Simulation summary

| Formula | Symmetry | System | Theory | Inertial (conductivity) effective mass at 300 K with 10²⁰ electrons/cm³ [m_e] | Hole m*$_{cond}$ at p = 10²⁰ cm⁻³ and 300 K [m_e] |
|---|---|---|---|---|---|
| SnZnSb$_2$ | R3m, #160 | temperature: 300, doping: 20 | r2SCAN with spin-orbit coupling | 0.19 | 0.39 |